Simulation summary

r2SCAN predicts that YCoSn2 (Cmcm) has an E_f of -0.40 eV per atom.

r²SCAN+rVV10, from the optical spectrum gives Sr3Pd3GeP2 (P-6m2) a free-carrier plasma energy of 5.03 eV.

a learned potential, harmonic, on a structure that the potential relaxed and DFT didn't predicts that In5Sb (Cmmm) has a lowest Γ-point optical phonon frequency from a machine-learned potential (negative if imaginary) of -14 cm^-1, a highest zone-centre mode wavenumber from an ML force field neglecting LO/TO splitting of 128 cm^-1, a minimum phonon frequency over cell-doubling q-points with a machine-learned interatomic potential (negative values denote imaginary frequencies) of -19 cm^-1, a MLIP minimum phonon frequency ω_min (negative if imaginary, otherwise 0) of -19 cm^-1 and a highest phonon wavenumber calculated with a machine-learning force field of 137 cm^-1.

r²SCAN, of the electrons alone, at long wavelengths gives Pb2Th5O12 (I4/mmm) a double refraction of 0.026 and an optical refractive index of 2.215.